DFT results

Cs6Ge3Br2Cl10 (Cm) by HSE06 → computed E_gap 2.3 eV
Na2Hg3PbBi4 (P4/mmm) by r2SCAN, from the optical spectrum → conduction-electron plasma energy 5.10 eV
BaNb6O16 (Amm2) by r2SCAN with independent particles and HSE06's gap → high-frequency dielectric constant ε_∞ in the independent-particle approximation 5.28, reciprocal dispersive power 17.2, variation of the optical absorption onset with polarisation 0.17 eV, photovoltaic efficiency limit for an absorber thickness of 500 nm 0.2 %, abs. coeff. (589 nm) 0.00 per μm
K2HgTe2 (I4/mmm) by DD-r2SCANH with spin-orbit coupling → DD-r2SCANH minimum direct gap minus fundamental gap 0.28 eV
LiCdPSe4 (I-4) by r²SCAN → ΔE_f -0.6 eV/atom
LiMg2Tl (Fm-3m) by GGA-PBEsol → logarithmic average phonon frequency ω_log 6.5 meV, defect-free London length λ_L 54 nm, intrinsic coherence length ξ_0 1061 nm, λ × mean-squared phonon energy 106 meV², defect-free depairing current density j_dp 3 MA/cm²
CaPd (Cmcm) by r²SCAN → ΔE_f -0.7 eV/atom
Ga3Si5P2 (Pmm2) by PBEsol, quasi-harmonic to first order → orientationally averaged linear TEC α at T = 300 K (GGA-PBEsol) 3.5 ×10⁻⁶ K⁻¹, mean linear CTE (300–1000 K, PBEsol) 4.4 ×10⁻⁶ K⁻¹, GGA-PBEsol mean Grüneisen coefficient at 300 K 0.49, PBEsol thermal pressure coefficient at 300 K 0.84 MPa/K
Th5BBi3 (P63/mcm) by r2SCAN+rVV10 → net magnetization 0.0 μB per atom
MgPdF4 (I4/mcm) by HSE06 → computed E_gap 3.2 eV
Ra3Ga3NbSi2O14 (P321) by an optimally tuned hybrid with spin-orbit coupling → computed E_gap 6.0 eV
copper tungsten selenide (Cu2WSe4) (Pma2) by r2SCAN+D4 → ΔE_f -0.4 eV/atom